Calculations on the C–H activation step C5H6(a) → C5H5(a) + H(a) on the Si-terminated (10$\bar{1}$2) facet of TaSi$_2$ with rev-vdW-DF2 (remark: not checked against measurements) yield a Δ$_r$E for separately adsorbed species of 0.12 eV.